Simulation summary

r2SCAN gives Li4AmZrN4 (P-3m1) a largest atomic moment of 4.99 μB, a magnetisation of 0.54 T, a size of the spin polarisation at Fermi level of 100 % and a lead of parallel spins over the best other order of 0.0 meV per magnetic atom. PBE predicts that Mn2O6S (No. 111) has a largest atomic moment of 3.04 μB, a magnetisation of 0.00 T and a lead of parallel spins over the best other order of -167 meV per magnetic atom. r2SCAN gives Gd2CO (R-3m) (remark: the magnetic order is undecided) a largest atomic moment of 6.93 μB, a magnetisation of 2.55 T, a size of the spin polarisation at Fermi level of 100 % and a lead of parallel spins over the best other order of 7 meV per magnetic atom. r2SCAN predicts that Cu2O5P (No. 12) has a largest atomic moment of 0.74 μB, a magnetisation of 0.00 T and a lead of parallel spins over the best other order of -9 meV per magnetic atom. r2SCAN gives AmIn (No. 123) a largest atomic moment of 6.70 μB, a magnetisation of 0.00 T, a size of the spin polarisation at Fermi level of 0.0 % and a lead of parallel spins over the best other order of -18 meV per magnetic atom. r2SCAN predicts that Co4Ga2WZr (No. 141) has a largest atomic moment of 1.17 μB, a magnetisation of 0.44 T, a size of the spin polarisation at Fermi level of 100 % and a lead of parallel spins over the best other order of 114 meV per magnetic atom. r2SCAN gives Cr3O8 (Pnnm) a largest atomic moment of 1.56 μB and a magnetisation of 0.00 T. r2SCAN+U predicts that La2Mn6O9 (No. 148) has a largest atomic moment of 4.24 μB, a magnetisation of 0.00 T and a lead of parallel spins over the best other order of -35 meV per magnetic atom. r2SCAN+rVV10 predicts that CaCrSb (P4/nmm) has a largest atomic moment of 3.83 μB, a magnetisation of 0.00 T and a lead of parallel spins over the best other order of -426 meV per magnetic atom. r2SCAN predicts that Co7Al (Fm-3m) has a largest atomic moment of 1.94 μB, a magnetisation of 1.53 T, a size of the spin polarisation at Fermi level of 68 % and a lead of parallel spins over the best other order of 135 meV per magnetic atom. r2SCAN predicts that GdIrPt (No. 91) has a largest atomic moment of 7.11 μB, a magnetisation of 1.51 T, a size of the spin polarisation at Fermi level of 0.0 % and a lead of parallel spins over the best other order of 13 meV per magnetic atom. r2SCAN+rVV10 predicts that Bi2Eu3S4Te2 (No. 166) (remark: the magnetic order is undecided) has a largest atomic moment of 6.80 μB, a magnetisation of 0.79 T, a size of the spin polarisation at Fermi level of 97 % and a lead of parallel spins over the best other order of 0.0 meV per magnetic atom.